DFT results

With r²SCAN+rVV10, we obtain for Bi (0001) [R-3m]/TaO2 (100) [P4_2/mnm] a work per unit area to separate the interface into two free surfaces of 0.29 J m-2, a minimum distance across the interface d_min of 2.84 Å and a work function of the film minus that of the substrate of -0.72 eV.